First-principles data

At the r²SCAN+rVV10 level, the (100) surface of CoPt3Ni2 (C2/m) (12.9 Å film) shows a work function of 5.1 eV.
According to DFT (PBEsol), the (10-10) surface of Hf2AsP (R-3m) (4.3 Å film) has a density of states within about 0.2 eV of the Fermi level of 0.577 states/eV per atom.
According to DFT-LDA, neutral Va_Ba (site 2 of 2) in Ba₃HfTi₂O₉ (No. 164) (30-atom cell) (remark: doubtful: the moment doesn't fit the electron count, so bands are partly filled on this k-mesh) has a net spin moment of the cell of 0.845 μB and a largest spin moment on one atom of 0.103 μB.
According to BEEF-vdW, Ca₆PdBi₂ (No. 189) has a density of states within about 0.2 eV of the Fermi level of 0.718 states/eV per atom.
According to DFT (PBEsol), neutral Va_Mg (site 2 of 4) in Mg₉In₂Sn (No. 123) (24-atom cell, from the pure elements) has a formation energy of 0.9 eV.
At the HSE06 hybrid DFT level, a (110)-oriented surface of GdCu (No. 221) (9.7 Å film) shows a net magnetic moment of 3.7 μB per atom.
According to r2SCAN meta-GGA, Ge_Sb in ordered Ga₀.₅Al₁.₅NSb (No. 35) (1 in 8) has a substitution energy of 0.3 eV.
According to HSE06 hybrid DFT, the (100) surface of Y4Ru3Ni (I4/mmm) (9.5 Å film) has a calculated band gap of 0.0 eV.
At the HSE06 hybrid DFT level, neutral Nᵢ in K₂ZrTaO₆ (No. 225) (30-atom cell) shows a density of states within about 0.4 eV of the Fermi level of 0.002 states/eV per atom.
At the r2SCAN meta-GGA level, a neutral C vacancy (site 4 of 4) in HfTa5C6 (P4/mmm) (48-atom cell, from the pure elements) shows a formation energy of 0.8 eV.
At the r2SCAN meta-GGA level, a (100)-oriented surface of BaMg₂AuZn (No. 107) (9.0 Å film) shows a surface energy of 0.7 J/m².
At the rev-vdW-DF2 level, Ru₂Ag₃AuO₁₀ (No. 25) shows a volume of 15 Å³ per atom.
At the r2SCAN meta-GGA level, As substituting for Sn (next to 4 Ag, 2 Cu and 8 Ni) in Ni8AgCu3Sn4 (P4/mmm) (1 in 8) shows a substitution energy of 0.2 eV.
At the r2SCAN meta-GGA level, a (100)-oriented surface of BaRhPdSb₂ (No. 129) (4.7 Å film) shows a mean distance to the nearest neighbour of 2.705 Å, a distance between the film's outermost nuclei of 3.148 Å and a shortest distance between two atoms of 2.547 Å.
At the DFT (PBEsol) level, a (112̄0)-oriented surface of Ti₄BiN₂S (No. 187) (6.4 Å film) shows a surface energy of 1.6 J/m².
At the DFT (PBEsol) level, Au_Fe (site 1 of 2) in Fe₃Ni (No. 139) (1 in 27) shows a substitution energy of 0.2 eV.